Computed values

Fe3Pt2Pd3Mn4 in P2/m
functional: GGA-PBEsol
remark: not the ground state
mean distance from the Mn site to its 12 nearest neighbours: 2.672 Å

Fe$_3$MnPt$_3$Ni in P2/m
functional: GGA-PBEsol
mean distance from the Mn site to its 12 nearest neighbours: 2.677 Å